Computed values

With r2SCAN meta-GGA, we obtain for AlN (space group P6_3mc) doped with 6.7×10²⁰ cm⁻³ of Ge replacing 1.39% of the Al atoms (neutral dopants in a periodic supercell, undoped r2SCAN lattice parameters, without SOC) (remark: not checked against measurements) a theoretical mean energy of the minority-spin Ge s level in the gap (above the valence band edge) of 4.67 eV, a theoretical bottom of the minority-spin Ge s level in the gap (above the valence band edge) of 4.45 eV, a theoretical top of the minority-spin Ge s level in the gap (above the valence band edge) of 4.73 eV, a filling of the minority-spin Ge s level in the gap of 0.0 % and a share on Ge of the minority-spin Ge s level in the gap of 33 %.